With HSE, we obtain for NiAu2In4 in R-3m (remark: without LO-TO splitting) an ω_max(Γ) of 219 cm-1. Calculations on B3AlP2As2 in R3m with GGA-PBEsol (remark: without LO-TO splitting) yield an ω_max(Γ) of 727 cm-1. With optPBE-vdW, we obtain for CsMgAgTe2 in Cmme (remark: without LO-TO splitting) an ω_max(Γ) of 277 cm-1. With MACE-MPA-0 (machine-learned potential), we obtain for ordered LaSb0.2P0.8 in Immm (remark: without LO-TO splitting) an ω_max(Γ) of 249 cm-1. With HSE, we obtain for CuAu in P6/mmm (remark: without LO-TO splitting) an ω_max(Γ) of 230 cm-1. Calculations on Ga3AlNAs3 in Pmm2 with PET-MAD-S 1.6 (machine-learned potential) (remark: without LO-TO splitting) yield an ω_max(Γ) of 476 cm-1. With r²SCAN, we obtain for ScNbO4 in Cmc21 ((001)-plane biaxial strain: +2.4%) (remark: without LO-TO splitting) an ω_max(Γ) of 942 cm-1. Calculations on Sc2InAlN4 in R3m with GGA-PBEsol (remark: without LO-TO splitting) yield an ω_max(Γ) of 674 cm-1. Calculations on GaAl4Sb2N3 in C2 with PET-OMAD-S (machine-learned potential) (remark: without LO-TO splitting) yield an ω_max(Γ) of 735 cm-1. Calculations on Cd3HgS2Se2 in R3m with GGA-PBEsol (remark: without LO-TO splitting) yield an ω_max(Γ) of 283 cm-1. With PBEsol+D3(BJ), we obtain for PbCl4 in I-42m (P = 6 GPa) (remark: without LO-TO splitting) an ω_max(Γ) of 364 cm-1. With HSE06+D3, we obtain for Zn2F3I in Cm (remark: without LO-TO splitting) an ω_max(Γ) of 482 cm-1.